DFT results

With SevenNet-0 (machine-learned potential), we obtain for CaPdMn [Imma] (remark: not the ground state) a frequency of the lowest Γ-point optical mode (negative values denote imaginary frequencies) of 70.87 1/cm.
Calculations on MnFe2PdNi2 [Pmmm] with BEEF-vdW yield a magnetic moment of 0.00 μB per atom.
With evGW0@r²SCAN, we obtain for C10H10I4N2Pt [C2/m] a calculated electronic band gap of 2.36 eV.
Calculations on CdZn6Se7 [R3m] (biaxially strained by +0.75% in the (0001) plane) with r²SCAN+D3(BJ) yield a directionally averaged hole effective mass (harmonic mean) of 0.442 m₀, an E_strained − E_unstrained of 0.999 meV per atom and a ⟨σ_∥⟩ (tension positive) of 0.917 GPa.
With r²SCAN+rVV10, we obtain for Ge6H18F2N2Pd [C2/m] a mass density of 3.009 g/cc, an average nearest-neighbor distance of 1.466 Å, a lattice parameter along the a axis of 9.705 Å, a b-axis length of 7.914 Å, a cell parameter along the c axis of 9.008 Å and a conventional unit cell angle β of 92.08 °.
Calculations on ZrW2MoC4 [C2/m] with GGA-PBEsol yield a ΔH_f of -0.18 eV atom⁻¹.
With r²SCAN, we obtain for Pb3Mg3SSe5 [P3m1] a volume of 24.4 Å³ per atom.
With LDA, we obtain for AuCu5 [Pmmn] an electronic density of states near the Fermi level (within about 0.4 eV) of 0.291 states/eV per atom.